Computed values

- CaYAuSn [F-43m, No. 216]: DFT (r2SCAN) N(E) within ~0.4 eV of E_F 0.359 states/eV per atom